Relaxed structures from a DFT study of Ge on Al's site at the Sb core of the 90° Shockley partial in AlSb (F-43m)

They can include metastable forms and reference structures, such as a clean host or a free molecule. Learned potentials proposed many of the starting structures, and made any amorphous part.

The defect in the dipole's cell (Al287GeSb288, charge +1), relaxed in r2SCAN:
576
Lattice="21.3824 -21.4636 0.0156 23.9224 21.4636 -0.0279 0 0 17.4789" pbc="T T T"
Sb 22.251 -18.339 0.023
Al 24.749 -17.432 0.024
Sb 24.633 -14.759 0.014
Sb 17.07 -14.744 0.021
Al 19.599 -13.85 0.021
Al 27.12 -13.822 0.006
Sb 11.96 -11.189 0.032
Sb 19.561 -11.169 0.015
Al 14.496 -10.269 0.005
Al 22.088 -10.279 0.01
Sb 22.122 -7.6 0.008
Al 32.111 -6.781 0.013
Al 9.374 -6.679 0.023
Al 17.092 -6.696 0.005
Al 24.646 -6.702 0.001
Sb 32.147 -4.115 0.003
Sb 39.45 -4.099 -0.002
Sb 9.282 -3.996 0.026
Sb 17.221 -4.018 -0.001
Sb 24.774 -4.021 -0.003
Al 4.177 -3.125 0.021
Al 19.787 -3.128 0
Sb 20.155 -0.466 -0.004
Sb 41.61 -0.469 -0.008
Al 1.239 0.455 0.033
Sb 23.025 3.127 -0.006
Sb 38.587 3.085 0.02
Sb 15.63 3.263 -0.004
Al 25.564 4.038 -0.008
Al 41.106 4.042 0.003
Al 18.127 4.084 -0.001
Sb 33.327 6.643 0.034
Sb 18.2 6.739 0.004
Sb 25.687 6.713 -0.002
Al 20.701 7.621 -0.003
Al 28.224 7.597 0.004
Al 35.874 7.561 0.015
Sb 20.723 10.289 0.002
Sb 28.265 10.28 0.002
Al 15.717 11.124 0.022
Al 23.228 11.188 -0.004
Al 30.799 11.171 0.017
Sb 23.188 13.864 -0.005
Sb 30.773 13.858 0.002
Al 18.169 14.698 -0.005
Al 25.699 14.758 -0.005
Sb 25.584 17.435 -0.012
Al 20.53 18.318 -0.005
Sb 3.797 -0.456 0.094
Al 8.66 0.447 0.081
Al 33.305 3.938 0.077
Sb 15.686 13.782 0.062
Al 34.655 -3.311 0.168
Al 15.101 0.674 0.301
Sb 35.098 -0.71 0.587
Al 12.724 0.668 1.429
Sb 13.32 -3.9 2.03
Sb 37.709 -0.584 2.012
Al 13.26 -6.608 2.125
Sb 31.3 -0.508 2.12
Al 26.469 0.463 2.099
Sb 11.94 3.175 2.067
Al 7.066 4.083 2.148
Al 9.475 7.633 2.124
Sb 18.493 -18.319 2.202
Al 21.008 -17.417 2.209
Sb 20.874 -14.746 2.202
Sb 28.365 -14.723 2.174
Al 15.754 -13.897 2.208
Al 23.386 -13.854 2.197
Sb 15.748 -11.192 2.198
Sb 23.341 -11.18 2.191
Sb 30.827 -11.18 2.166
Al 33.346 -10.36 2.179
Al 18.289 -10.284 2.202
Al 25.849 -10.279 2.19
Al 10.694 -10.243 2.216
Sb 33.332 -7.715 2.179
Sb 18.329 -7.594 2.205
Sb 25.873 -7.607 2.185
Sb 10.708 -7.529 2.205
Al 20.873 -6.705 2.194
Al 28.385 -6.727 2.177
Sb 28.478 -4.051 2.173
Sb 5.494 -4.001 2.213
Sb 21.006 -4.023 2.198
Al 30.987 -3.185 2.186
Al 38.218 -3.218 2.185
Al 8.02 -3.055 2.248
Al 15.962 -3.077 2.163
Al 23.55 -3.114 2.179
Sb 23.905 -0.446 2.16
Al 19.027 0.454 2.209
Al 42.808 0.484 2.162
Sb 4.609 3.116 2.191
Sb 19.294 3.124 2.186
Sb 26.834 3.127 2.165
Al 37.183 3.856 2.202
Al 21.805 4.033 2.183
Al 29.415 3.994 2.171
Al 14.387 4.155 2.155
Sb 37.139 6.587 2.197
Sb 21.924 6.707 2.182
Sb 29.504 6.684 2.181
Sb 14.452 6.795 2.185
Al 16.965 7.612 2.19
Al 24.439 7.615 2.183
Al 32.06 7.558 2.226
Sb 16.973 10.268 2.202
Sb 24.481 10.293 2.183
Sb 32.09 10.266 2.201
Al 19.468 11.168 2.187
Al 27.003 11.19 2.185
Sb 19.426 13.838 2.184
Sb 26.979 13.873 2.183
Al 21.92 14.741 2.181
Al 29.504 14.778 2.189
Sb 21.804 17.415 2.17
Al 24.293 18.325 2.172
Sb 23.948 20.999 2.186
Al 35.823 -6.849 2.284
Sb 16.525 -0.451 2.259
Al 5.104 0.463 2.257
Sb 34.535 3.008 2.306
Sb 35.779 -4.2 2.384
Sb 7.705 -0.38 2.418
Al 33.767 0.424 2.58
Sb 12.772 -0.41 3.963
Ge 39.029 0.435 4.218
Sb 14.505 -7.526 4.345
Sb 32.084 -4.259 4.347
Al 12.154 -3.014 4.27
Sb 27.575 -0.457 4.329
Al 30.08 0.457 4.256
Sb 15.557 3.121 4.317
Al 10.741 4.126 4.278
Sb 10.724 6.779 4.298
Sb 22.259 -18.332 4.395
Al 24.758 -17.427 4.391
Sb 17.071 -14.76 4.389
Sb 24.631 -14.759 4.382
Al 19.603 -13.86 4.387
Al 27.129 -13.862 4.374
Sb 11.96 -11.194 4.393
Sb 19.565 -11.181 4.381
Sb 27.076 -11.197 4.371
Al 22.091 -10.288 4.377
Al 29.58 -10.326 4.356
Al 14.486 -10.237 4.371
Sb 29.571 -7.674 4.361
Sb 22.126 -7.61 4.373
Al 32.091 -6.893 4.364
Al 17.069 -6.663 4.386
Al 24.645 -6.704 4.368
Al 9.451 -6.557 4.394
Sb 39.482 -4.067 4.368
Sb 17.166 -3.973 4.394
Sb 24.768 -4.029 4.362
Sb 9.48 -3.823 4.398
Al 4.151 -3.137 4.388
Al 19.755 -3.109 4.378
Al 27.289 -3.13 4.355
Sb 3.793 -0.465 4.386
Sb 41.652 -0.454 4.371
Sb 20.138 -0.446 4.442
Al 15.274 0.44 4.422
Al 1.266 0.468 4.372
Al 22.699 0.46 4.378
Sb 23.038 3.127 4.363
Sb 30.662 3.089 4.384
Sb 38.596 3.116 4.394
Sb 8.247 3.255 4.362
Al 18.06 4.017 4.364
Al 25.578 4.035 4.352
Al 41.143 4.026 4.366
Sb 33.322 6.631 4.435
Sb 18.17 6.689 4.372
Sb 25.701 6.716 4.36
Al 13.218 7.649 4.366
Al 20.676 7.59 4.366
Al 28.238 7.612 4.361
Al 35.871 7.555 4.377
Sb 13.211 10.296 4.369
Sb 20.71 10.263 4.366
Sb 28.29 10.303 4.365
Al 15.73 11.12 4.394
Al 23.215 11.172 4.368
Al 30.827 11.216 4.376
Sb 15.713 13.771 4.428
Sb 23.178 13.848 4.366
Sb 30.837 13.923 4.367
Al 18.183 14.718 4.372
Al 25.688 14.744 4.365
Sb 25.567 17.42 4.359
Al 20.567 18.32 4.363
Al 33.29 3.923 4.485
Al 34.509 -3.309 4.567
Al 8.816 0.667 4.685
Sb 34.023 -0.684 5.079
Al 11.188 0.659 5.803
Sb 31.369 -0.669 6.291
Sb 11.917 3.169 6.444
Sb 30.835 -11.177 6.54
Al 28.374 -6.758 6.548
Sb 28.443 -4.093 6.546
Sb 21.016 -4.028 6.55
Sb 13.311 -3.896 6.541
Al 30.957 -3.297 6.52
Al 38.239 -3.182 6.541
Al 23.558 -3.118 6.549
Sb 37.952 -0.48 6.466
Al 26.437 0.483 6.531
Sb 26.814 3.143 6.547
Al 14.409 4.049 6.512
Al 21.794 4.019 6.544
Al 29.378 4.032 6.541
Sb 14.438 6.713 6.532
Sb 21.918 6.698 6.549
Al 9.484 7.629 6.498
Al 24.437 7.601 6.545
Al 19.466 11.147 6.549
Sb 19.436 13.816 6.544
Sb 26.969 13.855 6.548
Al 29.493 14.753 6.547
Al 24.307 18.331 6.549
Sb 24.014 21.013 6.547
Sb 18.486 -18.32 6.595
Al 21.005 -17.422 6.585
Sb 20.869 -14.749 6.577
Sb 28.367 -14.714 6.574
Al 23.384 -13.86 6.57
Al 15.802 -13.843 6.572
Sb 15.77 -11.155 6.553
Sb 23.335 -11.186 6.565
Al 18.308 -10.271 6.563
Al 25.843 -10.289 6.554
Al 33.344 -10.323 6.569
Al 10.695 -10.247 6.576
Sb 33.338 -7.672 6.573
Sb 18.345 -7.59 6.555
Sb 25.861 -7.62 6.555
Sb 10.707 -7.533 6.574
Al 35.845 -6.837 6.624
Al 20.885 -6.704 6.556
Al 13.255 -6.607 6.55
Sb 5.47 -4.033 6.564
Al 7.987 -3.08 6.565
Al 15.923 -3.045 6.602
Sb 23.913 -0.453 6.557
Al 4.909 0.462 6.606
Al 18.833 0.456 6.616
Al 42.861 0.49 6.56
Sb 4.605 3.132 6.565
Sb 19.27 3.112 6.551
Al 37.276 4.011 6.609
Al 7.074 4.091 6.575
Sb 29.49 6.712 6.555
Sb 37.197 6.697 6.561
Al 16.943 7.587 6.557
Al 32.042 7.589 6.591
Sb 16.966 10.249 6.576
Sb 24.478 10.28 6.55
Sb 32.084 10.287 6.567
Al 27.001 11.174 6.55
Al 21.926 14.74 6.553
Sb 21.815 17.418 6.552
Sb 35.818 -4.181 6.685
Sb 7.404 -0.453 6.665
Sb 34.737 3.089 6.683
Sb 16.221 -0.372 6.769
Al 35.485 0.51 6.953
Sb 11.149 -0.439 8.323
Al 11.803 -3.044 8.633
Sb 27.75 -0.452 8.646
Al 30.344 0.455 8.585
Al 39.181 0.464 8.629
Al 10.75 4.109 8.639
Al 27.126 -13.815 8.746
Sb 27.093 -11.152 8.741
Al 14.496 -10.266 8.743
Al 22.091 -10.276 8.75
Al 29.605 -10.282 8.725
Sb 14.537 -7.571 8.713
Sb 22.124 -7.598 8.747
Sb 29.622 -7.615 8.733
Al 17.091 -6.695 8.744
Al 24.648 -6.699 8.741
Sb 32.195 -4.077 8.743
Sb 39.478 -4.117 8.714
Sb 17.219 -4.017 8.738
Sb 24.775 -4.019 8.737
Al 19.785 -3.127 8.74
Al 27.303 -3.114 8.724
Sb 20.152 -0.465 8.737
Sb 41.677 -0.468 8.727
Al 22.681 0.465 8.721
Sb 8.306 3.128 8.731
Sb 23.024 3.129 8.734
Sb 30.692 3.112 8.699
Sb 15.631 3.263 8.734
Al 25.563 4.04 8.731
Al 18.127 4.085 8.737
Sb 18.2 6.739 8.742
Sb 25.686 6.715 8.737
Sb 10.715 6.76 8.68
Al 13.222 7.606 8.715
Al 20.701 7.623 8.735
Al 28.223 7.599 8.743
Al 35.87 7.573 8.747
Sb 13.215 10.256 8.721
Sb 20.723 10.291 8.74
Sb 28.265 10.281 8.742
Al 23.23 11.185 8.737
Sb 23.191 13.86 8.739
Sb 30.772 13.859 8.741
Al 18.184 14.682 8.724
Al 25.702 14.756 8.737
Sb 25.589 17.433 8.736
Al 20.554 18.311 8.735
Sb 22.261 -18.335 8.772
Al 24.756 -17.427 8.767
Sb 24.639 -14.753 8.755
Sb 17.075 -14.736 8.765
Al 19.605 -13.845 8.763
Sb 11.958 -11.18 8.766
Sb 19.564 -11.165 8.755
Al 32.134 -6.753 8.751
Al 9.373 -6.677 8.762
Sb 9.281 -3.995 8.765
Al 4.182 -3.127 8.764
Sb 3.817 -0.456 8.842
Al 8.659 0.447 8.819
Al 1.27 0.461 8.798
Sb 38.599 3.097 8.774
Al 33.299 3.946 8.818
Al 41.121 4.053 8.755
Sb 33.325 6.649 8.769
Al 15.719 11.125 8.76
Al 30.798 11.172 8.755
Sb 15.693 13.785 8.799
Al 34.718 -3.277 8.923
Al 15.101 0.674 9.04
Sb 35.265 -0.664 9.415
Al 12.725 0.668 10.164
Sb 37.892 -0.659 10.675
Sb 13.319 -3.898 10.769
Sb 31.328 -0.502 10.837
Al 26.466 0.466 10.837
Sb 11.94 3.174 10.804
Sb 20.876 -14.744 10.944
Sb 28.367 -14.721 10.914
Al 15.754 -13.886 10.949
Al 23.388 -13.851 10.937
Sb 15.749 -11.184 10.937
Sb 23.344 -11.177 10.931
Sb 30.829 -11.179 10.905
Al 33.348 -10.359 10.917
Al 18.29 -10.28 10.942
Al 25.853 -10.275 10.929
Sb 33.336 -7.713 10.917
Sb 18.33 -7.591 10.944
Sb 25.879 -7.603 10.923
Sb 10.708 -7.527 10.944
Al 20.873 -6.703 10.934
Al 28.391 -6.722 10.914
Al 13.26 -6.606 10.865
Sb 21.006 -4.022 10.937
Sb 28.489 -4.045 10.907
Al 38.258 -3.302 10.923
Al 31.001 -3.18 10.921
Al 15.961 -3.076 10.903
Al 23.549 -3.112 10.917
Sb 23.904 -0.445 10.9
Al 42.807 0.48 10.933
Sb 4.612 3.116 10.935
Sb 19.293 3.125 10.925
Sb 26.833 3.13 10.904
Al 37.18 3.896 10.948
Al 21.805 4.035 10.923
Al 29.413 3.997 10.912
Al 7.069 4.084 10.888
Al 14.387 4.155 10.894
Sb 37.134 6.614 10.926
Sb 21.923 6.71 10.923
Sb 29.503 6.686 10.92
Sb 14.452 6.794 10.923
Al 9.476 7.634 10.863
Al 16.966 7.611 10.928
Al 24.439 7.615 10.924
Sb 16.974 10.266 10.94
Sb 24.481 10.293 10.926
Sb 32.09 10.269 10.939
Al 19.469 11.167 10.926
Al 27.004 11.19 10.927
Sb 19.427 13.836 10.927
Sb 26.979 13.872 10.926
Al 21.921 14.741 10.924
Al 29.505 14.777 10.93
Sb 21.802 17.415 10.922
Al 24.292 18.328 10.917
Sb 23.948 21.001 10.931
Sb 18.494 -18.319 10.955
Al 21.007 -17.416 10.954
Al 10.694 -10.241 10.955
Al 35.83 -6.859 11.025
Sb 5.494 -4.003 10.957
Al 8.021 -3.056 10.989
Sb 16.523 -0.45 10.999
Al 5.109 0.463 11.009
Al 19.026 0.455 10.95
Sb 34.533 3.036 11.048
Al 32.059 7.562 10.965
Sb 35.793 -4.208 11.137
Sb 7.71 -0.381 11.16
Al 33.782 0.452 11.332
Sb 12.768 -0.409 12.701
Al 12.153 -3.014 13.011
Sb 41.491 -0.461 13.046
Al 30.095 0.454 12.981
Al 38.903 0.454 13.002
Al 10.743 4.124 13.017
Sb 10.722 6.776 13.037
Sb 22.258 -18.335 13.138
Al 24.756 -17.428 13.132
Sb 17.068 -14.755 13.126
Sb 24.629 -14.76 13.123
Al 19.598 -13.858 13.125
Al 27.127 -13.863 13.114
Sb 11.96 -11.189 13.133
Sb 19.565 -11.18 13.12
Sb 27.075 -11.199 13.11
Al 22.09 -10.287 13.115
Al 29.578 -10.329 13.095
Al 14.486 -10.234 13.112
Sb 29.569 -7.676 13.099
Sb 22.127 -7.609 13.111
Sb 14.506 -7.523 13.085
Al 32.089 -6.899 13.102
Al 17.069 -6.661 13.126
Al 24.646 -6.704 13.105
Al 9.452 -6.56 13.135
Sb 32.082 -4.265 13.082
Sb 39.472 -4.094 13.145
Sb 17.166 -3.972 13.134
Sb 24.769 -4.028 13.097
Sb 9.48 -3.825 13.139
Al 4.147 -3.137 13.13
Al 19.756 -3.108 13.118
Al 27.29 -3.128 13.088
Sb 3.784 -0.465 13.132
Sb 27.585 -0.456 13.059
Al 1.252 0.463 13.124
Al 22.7 0.461 13.118
Sb 15.557 3.121 13.057
Sb 23.038 3.128 13.103
Sb 30.662 3.089 13.121
Sb 38.563 3.113 13.111
Sb 8.249 3.253 13.102
Al 18.06 4.017 13.104
Al 25.578 4.035 13.093
Al 41.106 4.031 13.1
Sb 18.169 6.689 13.112
Sb 25.702 6.716 13.101
Al 13.217 7.645 13.104
Al 20.675 7.592 13.107
Al 28.24 7.611 13.102
Al 35.87 7.562 13.119
Sb 13.207 10.29 13.107
Sb 20.708 10.265 13.109
Sb 28.291 10.302 13.106
Al 15.727 11.108 13.133
Al 23.214 11.173 13.11
Al 30.828 11.215 13.117
Sb 23.175 13.849 13.11
Sb 30.838 13.922 13.108
Al 18.179 14.699 13.122
Al 25.685 14.746 13.107
Sb 25.562 17.421 13.104
Al 20.54 18.334 13.097
Sb 20.139 -0.445 13.182
Al 15.271 0.441 13.162
Al 33.284 3.935 13.233
Sb 33.32 6.64 13.175
Sb 15.709 13.755 13.171
Al 34.505 -3.314 13.313
Al 8.816 0.666 13.426
Sb 33.999 -0.69 13.801
Al 11.19 0.66 14.547
Sb 31.358 -0.68 15.027
Sb 37.884 -0.499 15.241
Sb 11.918 3.17 15.185
Al 9.482 7.623 15.237
Sb 18.462 -18.333 15.317
Al 20.983 -17.432 15.318
Sb 20.86 -14.757 15.314
Sb 28.364 -14.718 15.313
Al 23.376 -13.866 15.309
Al 15.796 -13.842 15.31
Sb 15.769 -11.154 15.292
Sb 23.33 -11.191 15.304
Sb 30.829 -11.184 15.279
Al 18.307 -10.271 15.302
Al 25.838 -10.294 15.292
Al 33.338 -10.334 15.308
Al 10.697 -10.25 15.32
Sb 33.326 -7.686 15.313
Sb 18.346 -7.59 15.295
Sb 25.855 -7.625 15.292
Sb 10.708 -7.535 15.316
Al 28.368 -6.763 15.286
Al 20.886 -6.704 15.295
Al 13.256 -6.608 15.291
Sb 28.431 -4.098 15.28
Sb 5.47 -4.033 15.303
Sb 21.018 -4.028 15.288
Sb 13.312 -3.896 15.281
Al 30.945 -3.31 15.254
Al 38.202 -3.18 15.306
Al 7.987 -3.081 15.305
Al 23.561 -3.118 15.286
Al 15.924 -3.045 15.342
Sb 23.92 -0.453 15.294
Al 4.908 0.461 15.345
Al 26.446 0.48 15.266
Al 42.752 0.459 15.251
Sb 4.605 3.13 15.304
Sb 19.27 3.112 15.292
Sb 26.816 3.141 15.286
Al 14.41 4.048 15.252
Al 21.794 4.019 15.284
Al 29.38 4.027 15.283
Al 37.272 4.014 15.327
Al 7.074 4.088 15.315
Sb 14.437 6.713 15.272
Sb 21.918 6.698 15.289
Sb 29.492 6.709 15.295
Sb 37.191 6.698 15.303
Al 16.943 7.585 15.298
Al 24.437 7.601 15.286
Al 32.044 7.589 15.335
Sb 16.964 10.246 15.318
Sb 24.478 10.28 15.29
Sb 32.085 10.287 15.309
Al 19.463 11.148 15.295
Al 27.001 11.174 15.29
Sb 19.429 13.816 15.299
Sb 26.969 13.855 15.288
Al 21.915 14.749 15.292
Al 29.493 14.752 15.287
Sb 21.796 17.428 15.287
Al 24.289 18.338 15.287
Sb 23.94 21.013 15.274
Al 35.832 -6.855 15.362
Sb 35.794 -4.207 15.429
Sb 7.404 -0.454 15.406
Al 18.833 0.456 15.356
Sb 34.732 3.089 15.416
Sb 16.22 -0.372 15.508
Al 35.422 0.493 15.692
Sb 11.15 -0.44 17.066
Al 30.349 0.449 17.332
Al 11.804 -3.046 17.373
Sb 27.753 -0.456 17.385
Al 39.083 0.429 17.429
Sb 30.696 3.106 17.44
Al 10.751 4.108 17.38
Sb 10.714 6.759 17.42
Sb 27.083 -11.162 17.48
Al 29.595 -10.296 17.464
Sb 14.537 -7.574 17.454
Sb 29.602 -7.633 17.473
Al 27.302 -3.117 17.464
Al 22.685 0.462 17.458
Sb 8.306 3.127 17.47
Al 13.221 7.605 17.455
Sb 13.213 10.254 17.461
